DFT results

Compound & Case & Method & Remark & log10(k/s⁻¹) for barrier crossing from the adsorbed state at 25 °C & log10(k/s⁻¹) for barrier crossing from the adsorbed state at 250 °C & log10(k/s⁻¹) for barrier crossing from the adsorbed state at 600 °C \\
\hline
α-cristobalite SiO2(101) with 4.9 × 10¹⁴ NH2 cm⁻² & etch step (*O)2SiF2 + HF(g) + H2O(g) → (*O)SiF3 + *OH + H2O(g) (HF breaking the Si-O back bond, with H2O as the proton's relay; once the site has reacted with 1 HF), 1.63 nm² surface cell & transition-state theory on HSE06-D3(BJ)//r2SCAN+rVV10 & r2SCAN+rVV10 missed its lab check on barriers; the surface is metastable, as it has a lower form & -11.0 & -1.7 & 3.3 \\